Calculated properties

Formula & Symmetry & Case & Functional & Remark & Result \\
\hline
hexagonal Hf2AlB6 & P6/mmm & - & DFT-PBEsol & - & theoretical bandgap energy 0.00 eV \\
CsPbBr3 & R-3c & +3% biaxial strain in the (0001) plane & DFT-HSE06 & without LO-TO splitting & highest phonon wavenumber at q = 0 (without LO–TO splitting) 146 1/cm \\